Simulation summary

LAK on r2SCAN geometries predicts that a Ga atom (bonded to 4 O at 1.83 to 1.87 Å) in InGaZnO4 (amorphous, quench rate = 3 K/ps) (quenched sample no. 4, free of defects) (remark: such values missed their lab check; a learned potential made the glass) has a quadrupole coupling C_Q of ⁷¹Ga of 7.9 MHz. rev-vdW-DF2//r2SCAN+rVV10 predicts that the reaction Pb* + 2 F* + Al(CH3)3(g) → Pb vacancy + PbF(CH3)(g) + AlF(CH3)2(g) at a top Pb atom (originally bonded to 7 F) on PbF2 (β polymorph), (111) surface (surface unit cell of 1.35 nm²) (remark: r2SCAN+rVV10 missed its lab check on which materials etch; the vacancy's form may be peculiar to r2SCAN+rVV10) has an overall reaction energy per atom removed of 2.79 eV. HSE gives Fe on Si's site in diamond cubic Si [Fd-3m] (charge +1, spin 3/2, about Cs symmetry, nucleus: Si with 3 Si at 2.33 to 2.37 Å and 1 Fe at 2.36 Å, 2.36 Å from the atom with the most spin) (remark: not fully relaxed; may be spin-contaminated; not a gapped ground state in this method; sensitive to the k-mesh; the isotropic part lacks core polarization) an isotropic ²⁹Si hyperfine coupling a of 9.58 MHz and an axial ²⁹Si hyperfine coupling b (A∥ = a + 2b) of -0.89 MHz. PBE0-D3(BJ)/SMD//B3LYP-D4 predicts that SiH3-F + H3O⁺(aq) (acid hydrolysis, Si–F cleavage) (3 additional explicit water molecules, 1 M etchant, associative mechanism) (remark: this method missed its lab check; probably too high, as the hydronium must stay beside the bond) has a Gibbs energy of the reactant complex relative to the separated reactants (25 °C) of 30.3 kJ/mol, a Gibbs energy of the intermediate relative to the separated reactants (adduct, 25 °C) of 46.5 kJ/mol, a Gibbs energy of the second transition state relative to the separated reactants (Si-F breaks and H transfer, 25 °C) of 70.1 kJ/mol and a Gibbs energy of the product complex relative to the separated reactants (25 °C) of 51.3 kJ/mol.